First-principles data

| compound | functional | remark | result |
|---|---|---|---|
| amorphous Nb50La29Hf21 oxide | r²SCAN+rVV10 | a learned potential made the glass | density 6.033 g/cm³; Young's modulus 85.4 GPa; mean coordination of the cations 6.44; mean bond length 2.191 Å; formation energy -3.32 eV/atom |
| Fe-B metallic glass (27 at.% B, balance Fe) | r²SCAN | a learned potential made the glass | density 7.219 g/cm³; mean coordination 12.0; mean bond length 2.426 Å; formation energy -0.0131 eV/atom |
| amorphous zinc germanium tungsten oxide (Zn$_{0.56}$Ge$_{0.3}$W$_{0.14}$O$_{1.58}$) | r²SCAN | a learned potential made the glass | static dielectric constant 10.7 |
| amorphous bismuth lead oxide (Bi$_{0.64}$Pb$_{0.36}$O$_{1.32}$) | r²SCAN | a learned potential made the glass | static dielectric constant 21.9 |
| amorphous Si50Al25Y25 oxide | r²SCAN | a learned potential made the glass | static dielectric constant 8.17 |
| a-S-Ge (18 at.% Ge, balance S) | r²SCAN | a learned potential made the glass | static dielectric constant 5.46 |
| a-As-Te-Sb-Sn (32 at.% Te, 9 at.% Sb and 9 at.% Sn, balance As) | r²SCAN with HSE06's shift | a learned potential made the glass | refractive index at 1550 nm 5.116 |
| a-ZrLaON (31.8 at.% Zr, 5.6 at.% La, 43.8 at.% O and 18.8 at.% N) | r²SCAN+rVV10 | a learned potential made the glass | density 5.614 g/cm³; Young's modulus 128 GPa; mean coordination of the cations 6.05; mean bond length 2.206 Å; formation energy -3.03 eV/atom |
| amorphous aluminum tantalum lanthanum oxide (Al$_{0.35}$Ta$_{0.35}$La$_{0.3}$O$_{1.85}$) | HSE | a learned potential made the glass | theoretical gap with tail states 5.18 eV |
| a-Se-Te-Ge (36 at.% Te and 9 at.% Ge, balance Se) | r²SCAN+rVV10 | a learned potential made the glass | density 4.885 g/cm³; Young's modulus 15.6 GPa; mean coordination 2.25; mean bond length 2.529 Å; formation energy 0.0219 eV/atom |
| amorphous Si41Y30Al29 oxide | r²SCAN | a learned potential made the glass | formation energy -3.246 eV/atom |
| a-C-B (5 at.% B, balance C, 2.369 g/cc) | r²SCAN+rVV10 | a learned potential made the glass | Young's modulus 334 GPa; mean coordination 3.17; mean bond length 1.460 Å; formation energy 0.571 eV/atom; pressure -0.38 GPa |
| amorphous carbon (2.834 g/cc) | r²SCAN+rVV10 | a learned potential made the glass | Young's modulus 575 GPa; mean coordination 3.57; mean bond length 1.531 Å; formation energy 0.636 eV/atom; pressure -5.8 GPa |
| a-SiLaON (38.6 at.% Si, 3.8 at.% La, 6.9 at.% O and 50.7 at.% N) | r²SCAN+rVV10 | a learned potential made the glass | density 3.427 g/cm³; Young's modulus 205 GPa; mean coordination of the cations 4.28; mean bond length 1.876 Å; formation energy -1.34 eV/atom |
| amorphous C65B24N11 at 2.388 g/cm³ | r²SCAN+rVV10 | a learned potential made the glass | Young's modulus 283 GPa; mean coordination 3.18; mean bond length 1.484 Å; formation energy 0.206 eV/atom; pressure 1.8 GPa |
| a-Si$_{0.214}$B$_{0.243}$N$_{0.543}$:H (30 at.% H, 1.950 g/cc) | r²SCAN with HSE06's shift | a learned potential made the glass; this method failed a lab check: refractive index | refractive index at 633 nm 1.825 |
| a-As-Te-Ge (32 at.% Te and 27 at.% Ge, balance As) | r²SCAN | a learned potential made the glass | static dielectric constant 20.7 |
| a-Si$_{0.305}$B$_{0.695}$:H (5 at.% H, 2.212 g/cc) | r²SCAN+rVV10 | a learned potential made the glass | Young's modulus 173 GPa; mean coordination 5.24; mean bond length 1.933 Å; formation energy 0.259 eV/atom; pressure -3.7 GPa |
| amorphous silicon aluminum calcium oxide (Si$_{0.51}$Al$_{0.27}$Ca$_{0.22}$O$_{1.645}$) | r²SCAN+rVV10 | a learned potential made the glass | density 2.727 g/cm³; Young's modulus 82.7 GPa; mean coordination of the cations 4.50; mean bond length 1.892 Å; formation energy -3.15 eV/atom |
| a-Ti-Pb-Nb-O (cation ratio Ti:Pb:Nb = 85:8:7) | r²SCAN+rVV10 | a learned potential made the glass | density 4.557 g/cm³; Young's modulus 101 GPa; mean coordination of the cations 5.80; mean bond length 2.014 Å; formation energy -3.16 eV/atom |
| a-SiAlZrON (19.5 at.% Si, 14.7 at.% Al, 6.5 at.% Zr, 29.6 at.% O and 29.6 at.% N) | r²SCAN | a learned potential made the glass | static dielectric constant 10.9 |
| a-S-Sb-Ge (26 at.% Sb and 18 at.% Ge, balance S) | r²SCAN+rVV10 | a learned potential made the glass | density 3.750 g/cm³; Young's modulus 21.2 GPa; mean coordination 2.64; mean bond length 2.413 Å; formation energy -0.206 eV/atom |
| a-SiB$_{1.526}$N$_{2.737}$ (3.108 g/cc) | r²SCAN+rVV10 | a learned potential made the glass | Young's modulus 345 GPa; mean bond length 1.615 Å; formation energy -0.964 eV/atom; pressure 5.3 GPa |
| amorphous lanthanum titanium germanium oxide (La$_{0.52}$Ti$_{0.4}$Ge$_{0.08}$O$_{1.74}$) | r²SCAN with HSE06's shift | a learned potential made the glass | theoretical Tauc gap 4.65 eV; refractive index at 633 nm 2.106 |
| a-BYSiAlON (22.9 at.% B, 9.9 at.% Y, 8.2 at.% Si, 2.2 at.% Al, 32.4 at.% O and 24.4 at.% N) | r²SCAN | a learned potential made the glass | static dielectric constant 8.95 |
| a-SiBMgON (28.2 at.% Si, 8.6 at.% B, 2.4 at.% Mg, 38.9 at.% O and 21.9 at.% N) | r²SCAN | a learned potential made the glass | static dielectric constant 6.02 |
| amorphous tantalum lanthanum oxide (Ta$_{0.73}$La$_{0.27}$O$_{2.23}$) | r²SCAN+rVV10 | a learned potential made the glass | density 7.248 g/cm³; Young's modulus 82.2 GPa; mean coordination of the cations 6.14; mean bond length 2.142 Å; formation energy -3.24 eV/atom |
| amorphous Hf85Si10Al5 oxide | r²SCAN | a learned potential made the glass | static dielectric constant 16.1 |
| a-LaScON (20.3 at.% La, 20.3 at.% Sc, 56.4 at.% O and 3 at.% N) | r²SCAN with HSE06's shift | a learned potential made the glass | theoretical Tauc gap 4.03 eV; refractive index at 633 nm 2.122 |
| a-Te-Ge-S (19 at.% Ge and 9 at.% S, balance Te) | r²SCAN with HSE06's shift | a learned potential made the glass | refractive index at 1550 nm 4.130 |
| a-Se-Ga-Ge (24 at.% Ga and 14 at.% Ge, balance Se) | r²SCAN+rVV10 | a learned potential made the glass | density 4.585 g/cm³; Young's modulus 29.0 GPa; mean coordination 2.98; mean bond length 2.422 Å; formation energy -0.431 eV/atom |
| amorphous lead barium tellurium oxide (Pb$_{0.5}$Ba$_{0.2}$Te$_{0.3}$O$_{1.3}$) | r²SCAN+rVV10 | a learned potential made the glass | density 6.817 g/cm³; Young's modulus 30.0 GPa; mean coordination of the cations 4.50; mean bond length 2.375 Å; formation energy -1.55 eV/atom |